DFT results

formula  system  theory  remark  Ir self-force constant (same in all directions) [eV/Å²]
3C-SiC  Ir replacing Si, net charge +1 e  HSE06  from a small supercell, whose images affect the defect strongly  24.4